Simulation summary

LAK on r2SCAN geometries gives a Ga atom (bonded to 4 O at 1.80 to 1.94 Å) in amorphous InGaZnO4 (cooled at 270 K/ps) (defect-free, quenched sample 3) (remark: such values missed their lab check; a learned potential made the glass) a quadrupole coupling C_Q of ⁷¹Ga of 20.7 MHz.